Se₄TaZr, two-dimensional (2D) nanosheet, under an in-plane biaxial strain of +3.2% by PW91 => computed energy gap 0.00 eV
FH₂La (space group No. 191), uniaxially strained by -2% along [112̄0] by PBE => strain energy Es 2.217 meV per atom, σ (uniaxial, tension positive) -2.006 GPa
PZT 50/50 (space group No. 25), (001) in-plane biaxial strain of +3.6% by SevenNet-l3i5 (machine-learned potential) => strain energy Es 16.88 meV per atom, average in-plane stress (σxx + σyy)/2 (tensile > 0) 5.708 GPa
Sb2S3, sheet by PBEsol+D3 => ionization potential 5.92 eV